r²SCAN run on NpRb2F8 (I4/mmm) finished: formation energy = -3.20 eV/atom